{"compound": "O vacancy plus H close to the interface between Al2O3 and the (0001) face of GaN", "system": "N-face (000-1) GaN/a-Al2O3 interface 2, 1.1 Å into the Al2O3", "method": "r2SCAN meta-GGA", "remark": "one site in one model; shallow levels aren't counted; the passivant doesn't stay bonded at the defect; the defect moves or rebonds away from this site; includes a wider rearrangement of the stack; its depth differs with its charge", "stable defect charge at EF − EV = 0, with EV that of GaN [e]": 3, "q(EF = E_CBM), GaN [e]": 1}
{"compound": "α-alumina", "space_group": "R-3c", "system": "v_{O}–N_{O} center, charge 0, C1 symmetry, local vibrational mode: the only one", "method": "HSE06 at r2SCAN's lattice", "remark": "its lab check passed, but had no case like this", "harmonic wavenumber [cm-1]": 929}
{"compound": "bixbyite In2O3", "space_group": "Ia-3", "system": "vacancy of In next to interstitial F, on the In site with 6 O neighbours at a mean 2.19 Å, net spin 2 μB at charge 0 and 1 μB at charge -1", "method": "HISS", "remark": "the same atoms are lower as another defect; one charge is never the lowest (negative U); the host also self-traps holes; such values missed their lab check", "PL FWHM (0 K, hole capture, initial charge -1) [eV]": 0.52}
{"compound": "zinc blende gallium phosphide", "space_group": "F-43m", "system": "Pt_{Ga}, charge +1, spin 1, about Cs symmetry, nucleus: P with 1 Pt at 2.32 Å and 3 Ga at 2.37 to 2.41 Å, 2.32 Å from the atom with the most spin, mean of 2 alike", "method": "HSE06 hybrid DFT", "remark": "the ground state is unsure; the isotropic part lacks core polarization", "isotropic ³¹P hyperfine coupling constant [MHz]": 60.9, "axial hyperfine parameter b of phosphorus-31 (with A∥ = a + 2b) [MHz]": 31.7}
{"compound": "amorphous Ga-Zn oxide (Ga:Zn = 5:1)", "system": "Zn atom (bonded to 4 O at 1.92 to 1.99 Å), defect-free, quenched sample 6", "method": "HSE06 on r2SCAN geometries", "remark": "such values missed their lab check; a learned potential made the glass", "nuclear quadrupole coupling constant C_Q of ⁶⁷Zn [MHz]": -15.7}
{"compound": "hydroxylated α-cristobalite SiO2(101) (single silanols, 4.9 OH/nm²)", "system": "band of the antisymmetric N-C stretch of CH2 bonded to C and N (mixed with the rock of CH3 bonded to C; one mode per cell) at the reacting site after the step O-H* + SiMe3(NEt2) → O-SiMe2(NEt2)* + CH4, cell area 1.6 nm²", "method": "DFT (PBEsol)", "remark": "such values missed their lab check in r2SCAN+rVV10; the product may have lower forms", "harmonic wavenumber [cm-1]": 1133}
{"compound": "elementary step Si2H6(ads) + F(ads) → SiH3SiH2(ads) + HF(ads) on tetragonal WSi2(112) (Si termination) precovered with 14.5 F nm⁻²", "system": "surface cell area 1.24 nm²", "method": "r2SCAN+rVV10//rev-vdW-DF2", "remark": "the same calculation in rev-vdW-DF2 missed its lab check on clean surfaces' barriers; the surface itself rearranges; the layer rearranges into a lower form than its reference; the layer has a lower arrangement that the search missed; the layer rearranges into a higher form than its reference, and a lower one may exist; may include a further rebuilding of the surface", "ETS − EIS, with the reactants adsorbed separately as the initial state [eV]": 2.48}
{"compound": "grain-boundary Sb in bcc Mo, S3 (111)[1-10] symmetric tilt boundary", "system": "areal solute density 1/0.69 nm⁻²", "method": "r2SCAN meta-GGA", "remark": "not checked against measurements", "energy change on moving the solute from a substitutional site in bulk Mo to the free-surface site where cleavage leaves it [eV]": -3.05}